When zinc blende ZnO with Se on 2.08% of the anion sites (stress-free, Zn48O47Se cell) is calculated with HSE06 on r2SCAN+rVV10 geometries (remark: not checked against measurements), the highest filled level relative to the wurtzite phase's (aligned at the anions) is -0.09 eV and the lowest empty level relative to the wurtzite phase's (aligned at the anions) is -0.11 eV. When a kink in the A step (close-packed, with a square microfacet) on the (111) surface of Cu (Fm-3m) (unreconstructed, from the vicinal (659) surface with kinks 8.8 Å apart and terraces 8.3 Å wide) is calculated with LDA on rescaled PBEsol geometries (remark: the same calculation in r2SCAN+rVV10 missed its lab check), the mean distance between thermal kinks (estimated at 25 °C for independent kinks) is 58 nm.